DFT results

formula; space group; case; theory; remark; ΔE_f [eV/atom]
TiZn5Zr4; No. 123; -; LDA; doubtful: it includes the strain energy of another functional's geometry; -0.3
Ir2Ta; No. 181; -; PET-MAD-S 1.6 (machine-learned potential); -; -0.5
N2NbV; No. 25; -; SevenNet-0 (machine-learned potential); -; -0.9
Pb6SSe6Sn2Te; No. 44; -; r2SCAN; -; -0.6
IOPu; No. 129; -; rVV10; -; -2.7
AgCu3Ni; No. 8; -; PBEsol; -; 0.1
Cr2Fe; No. 63; -; PET-OMat-S (machine-learned potential); -; 0.1
Ge2MnNiSr; No. 22; ordered, space group F222; r2SCAN; -; -0.5
C10H6I6N2O2; No. 2; -; r2SCAN+D3(BJ); doubtful: it includes the strain energy of another functional's geometry; -0.1
Ag7AuGa2Sb; Cm; -; PBEsol; -; 0.0
Li5NCl2; Immm; -; r2SCAN; -; -1.3
RbAgSiH6; P312; -; SevenNet-0+D3(BJ) (machine-learned potential); -; -0.1
TiMoCo5Pt; Pmm2; -; PET-OMat-S (machine-learned potential); -; -0.2
CO2; No. 225; -; GAM; doubtful: it includes the strain energy of another functional's geometry; 2.7
MoS8Se2Sn4; No. 156; -; HSE06; doubtful: it includes the strain energy of another functional's geometry; -0.4
GeRu2Si; No. 156; -; PET-OMAD-S (machine-learned potential); -; -0.5
CuMnZr2; No. 71; -; PBEsol; -; -0.1
BiCdIn; No. 62; -; PBEsol; -; 0.1
Ti6ZnGa; Pm-3; -; SOGGA; -; -0.3
C5H7F2N5; Pnma; -; r2SCAN+D3(BJ)+SOC; -; -0.5
GaMn2Mo; No. 225; -; r2SCAN+rVV10; doubtful; -0.1
CoO6Sr2Ta; No. 225; -; PBEsol; -; -2.6
MoPt2Se5Te; No. 8; -; MACE-MPA-0 (machine-learned potential); doubtful: it relaxed to a cell whose proportions differ from the given one's by over 8%; -0.3
CrIr2; No. 63; -; MS1; doubtful: it includes the strain energy of another functional's geometry; -0.1